Calculated properties

| compound | system | theory | increase in potential energy at t = 275.31 fs [eV] |
|---|---|---|---|
| HfO2(-111) (monoclinic), bare then modified, O ⟶ 2 Br at 3.1 nm⁻² | recoil ejection of HfBr from the surface, 27.44 eV outward normal kick, whole HfBr moiety with shared ligands, anchored by 4 Hf-O, 1 Hf-Br and 1 Br-Hf bonds, Hf 2.50 Å below the highest atom, 1.31 nm² cell, 0 K, 1 trajectory | r²SCAN molecular dynamics | 17.29 |